Task: estimate the DFT (LDA) result for Ruddlesden-Popper Sr5Sn4O13 (stress-free, space group Cmc21, the ideal Ruddlesden-Popper cell's axes a ≤ b, single domain at 0 K and fixed strain) (remark: not checked against measurements).
Answer: static permittivity along a 16.2, static permittivity along b 16.2 and static permittivity along c 14.2